crystal, symmetry, case, method, result
Fe4PtPd, F-43m, -, MS1, density of states within about 0.4 eV of the Fermi level 0.624 states/eV per atom; spin polarisation near the Fermi level 6.51 %; largest spin moment on one atom 2.459 μB
L12 trinickel aluminide, -, "point defect Au_Ni, site fraction 1/24", rev-vdW-DF2, density of states within about 0.4 eV of the Fermi level 0.952 states/eV per atom; spin polarisation near the Fermi level -21.06 %; net spin moment of the cell 4.613 μB; largest spin moment on one atom 0.266 μB
rubidium niobium chloride (Rb₂NbCl₆), Fm3̄m, "point defect Heᵢ⁰, 36-atom host supercell", vdW-DF3-opt1, density of states within about 0.4 eV of the Fermi level 0.733 states/eV per atom
Si₅Ge₂Sn₃, Imm2, "point defect S_Ge (next to 4 Sn), site fraction 1/6", PBEsol, density of states within about 0.4 eV of the Fermi level 0.110 states/eV per atom
intermetallic Rh₂Ga₅, P1̄, -, WC, density of states within about 0.4 eV of the Fermi level 0.226 states/eV per atom
intermetallic Fe₇Ir, I4/mmm, "point defect V_Fe⁰ (site 2 of 3), 32-atom host supercell", r²SCAN, density of states within about 0.4 eV of the Fermi level 0.653 states/eV per atom; spin polarisation near the Fermi level -51.79 %; net spin moment of the cell 78.18 μB; largest spin moment on one atom 3.032 μB
ZnCuAgY₃Mg₃, P3, "point defect Sn_Zn, site fraction 1/6", HSE03, density of states within about 0.4 eV of the Fermi level 0.700 states/eV per atom
intermetallic Y₃AgGa₁₂, P4/mmm, "point defect V_Y⁰ (site 1 of 2), 32-atom host supercell", PBEsol, density of states within about 0.4 eV of the Fermi level 0.389 states/eV per atom